{"compound": "Ba3ZrSb2As3", "space_group": "P63/mcm", "method": "DFT (r2SCAN)", "V/N [Å³/atom]": 32.4}